First-principles data

Formula; Space group; System; Method; Remark; Result
Ca2Sb2O2Se3; C2/m; holes; r2SCAN+SOC; The undoped crystal's own electrons and holes change the coefficient by 10 μV/K or more up to 10¹⁸ per cm³ at 600 K and up to 10¹⁹ at 900 K, and the second set's often at heavier doping and lower temperature too. Those values hang on the gap, and on giving electrons and holes the same relaxation time. r2SCAN usually makes a gap too narrow. HSE06 gives these bands a gap of 0.63 eV; "S (900 K, doping 1e+18 cm⁻³) 30 uV/K; S (900 K, doping 1e+19 cm⁻³) 231 uV/K; S (900 K, doping 1e+20 cm⁻³) 170 uV/K"
C1 Cs2 O3; Pnma; mobile holes (h⁺); HSE06+SOC; The holes are so heavy that they may hop rather than move in bands, which the calculation assumes; "S (900 K, doping 1e+18 cm⁻³) 817 uV/K; S (900 K, doping 1e+19 cm⁻³) 618 uV/K; S (900 K, doping 1e+20 cm⁻³) 419 uV/K; S (900 K, doping 1e+21 cm⁻³) 216 uV/K"